hydroxylated α-Al2O3(0001) (15.3 bridging OH nm⁻²), reaction O-H* + Ta(OEt)5 → O-Ta(OEt)4* + EtOH (first ligand exchange), 1.37 nm² supercell; transition-state theory on rev-vdW-DF2//r2SCAN+rVV10 (remark: r2SCAN+rVV10 missed its lab check on barriers; crowded by its periodic images; the products lie above the transition state); log_10 k(100 °C) for barrier crossing by the adsorbed reactant (k in s⁻¹): 7.8; log_10 k(200 °C) for barrier crossing by the adsorbed reactant (k in s⁻¹): 8.8; log_10 k(300 °C) for barrier crossing by the adsorbed reactant (k in s⁻¹): 9.5; log_10 k(400 °C) for barrier crossing by the adsorbed reactant (k in s⁻¹): 10.0
zinc-blende GaAs in F-43m, Ir on Ga's site, net spin 2 μB at charge 0 and 3 μB at charge -1; r2SCAN (remark: the spin is unsure; such energies were too low in their lab check); vertical optical emission energy, conduction band to defect, charge 0 before capture: 0.13 eV; E_abs for electron photoemission to the conduction band from q = -1 (vertical): 0.36 eV; E_em for hole capture at q = -1 (vertical, if radiative): 0.59 eV; vertical photoionisation energy for hole release from charge state 0: 0.83 eV
hexagonal GaN, Va_{N}-Zn_{Ga}, charge 0, atom: N with 3 Ga at 1.91 to 1.94 Å and 1 Zn at 1.97 Å, 2.0 Å from the defect; r2SCAN ΔSCF (remark: such values missed their lab check); N 1s core-level binding energy shift from the defect-free crystal: -0.35 eV; initial-state contribution to the N 1s core-level shift relative to the perfect crystal: -0.30 eV; final-state relaxation contribution to the N 1s BE shift from the perfect-lattice value: -0.05 eV
Hf on Mo's site beside O on S's site in free-standing monolayer 2H-MoS2; HSE06 (remark: not checked against measurements); formation energy when neutral (from hcp Hf, O2 gas, bcc Mo and α-S): -1.66 eV
the reaction RhCp(CO)2* + O* → Rh(CO)2* + cyclo[CH(O)CHCHCHCH]* on Rh(100); rev-vdW-DF2 (remark: this method missed its lab check; an adsorbate's ring lies on the surface, and has nearly left its metal; the path's real top is probably higher; only an estimate, as no saddle converged); activation barrier with respect to the separately adsorbed reactants: 1.12 eV
H-covered Al0.5Ga0.5N(0001) surface, reaction H* + H* → H2(g) (recombinative desorption) at two neighbouring top atoms (Ga-H and Ga-H), H on three of every four top atoms, 1.02 nm² cell; HSE06-D3(BJ)//r2SCAN+rVV10 (remark: r2SCAN+rVV10 missed its lab check on barriers; one random arrangement of the alloy); E_a: 2.67 eV; ΔE‡_rev (adsorbed products → TS): 0.51 eV
Al(CH3)I* → Al(CH3)* + I* on Al/Cu-terminated θ-CuAl2(101); harmonic transition-state theory on optB88-vdW//rev-vdW-DF2 (remark: the same calculation in rev-vdW-DF2 missed its lab check on barriers); decadic logarithm of the forward rate coefficient in s⁻¹ at 200 °C: 10.2; decadic logarithm of the forward rate coefficient in s⁻¹ at 300 °C: 10.6; decadic logarithm of the forward rate coefficient in s⁻¹ at 400 °C: 10.9; 300 °C reverse rate constant per site at unit coverages, log10(k/s⁻¹): 10.0
ZrSiO4 in I41/amd, Ni on Si's site; DD-RSH-CAM (remark: this method missed its lab check on levels); emission FWHM at 300 K for hole capture in charge state -2: 0.79 eV
wurtzite AlN in P63mc, Zr on Al's site next to a vacancy of Al, charge 0, spin 1, about Cs symmetry, nucleus: Zr with 5 N at 1.95 to 2.57 Å, part of the defect, 4.27 Å from the atom with the most spin; DD-PBE0 on HSE06 geometries; net unpaired spin inside the atomic Voronoi polyhedron: 0.004 electrons
ordered Hf0.5Zr0.5O2 in Pc, W_{Hf}-C_{O}, polar orthorhombic phase, Hf and Zr in alternate (001) planes, charge +1, spin 1/2, on the O site with 2 Hf and 1 Zr at a mean 2.11 Å, about C1 symmetry, nucleus: C with 1 W at 1.85 Å, 1 Hf at 2.36 Å and 1 Zr at 2.36 Å, part of the defect and with the most spin; r2SCAN on HSE06 geometries (remark: this charge is never the stable one; in a test radical the isotropic part was over 25% off the all-electron value); ¹³C Fermi contact term a: 78.0 MHz; ¹³C anisotropic hyperfine parameter b (A∥ = a + 2b): 46.8 MHz
low-cristobalite SiO2(101) carrying 4.9 single (Q³) SiOH groups per 100 Å², reaction O-AlEt2* + H → O-AlEt* + C2H6 (ligand's removal by a hydrogen atom; following O-H* + AlEt3 → O-AlEt2* + C2H6; the grafted Al is bonded to one O and one OH of the surface), 1.63 nm² supercell; r2SCAN+rVV10 (remark: charges from the smooth valence density); Bader partial charge q of the Al reaction center in the transition state: 2.23 e; Bader partial charge q of the C reaction center in the transition state: -0.56 e; Bader partial charge q of the H reaction center in the transition state: -0.11 e
wurtzite ZnO in P6_3mc, Va_{Zn}-Li_{Zn}, charge -1, spin 1, about C1 symmetry, nucleus: Zn with 4 O at 1.90 to 2.02 Å, 3.92 Å from the atom with the most spin; DD-PBE0 on HSE06 geometries (remark: the isotropic part lacks core polarization); a_iso(⁶⁷Zn): -8.57 MHz; ⁶⁷Zn anisotropic hyperfine constant b (A∥ = a + 2b): -0.92 MHz